Computed values

## Cu5InTe (P4/mmm)
DFT-PBEsol results
remark: without LO-TO splitting
highest Γ-point phonon frequency: 199 cm⁻¹

## Sn2GeSi (No. 115), (001) in-plane biaxial strain of -1.5%
hybrid DFT (HSE06) results
computed minimum direct energy gap: 0.708 eV

## BaSrCa2S8 (No. 3)
optB88-vdW results
directional harmonic mean hole mass ⟨1/mh*⟩⁻¹: 0.667 m₀

## CuAlGaS3Br (No. 8)
DFT-PBEsol results
formation energy: -0.82 eV per atom

## In2AlN3 (No. 164), (0001) in-plane biaxial strain of +1.6%
DFT (r2SCAN) results
remark: without LO-TO splitting
highest Γ-point phonon frequency: 611 cm⁻¹

## As4Se3 (No. 166)
rMS-RPBEl results
remark: doubtful: it includes the strain energy of another functional's geometry
formation energy: -0.01 eV per atom

## Ca2IrRhN2 (No. 47), at the lattice parameters of Sr2IrRhN2
DFT-PBEsol results
min. optical phonon freq. at Γ (imag. as negative): 58.06 cm⁻¹

## Tl2In3Br3I2 (No. 12)
r2SCAN+SOC results
remark: doubtful: it includes the strain energy of another functional's geometry
formation energy: -0.79 eV per atom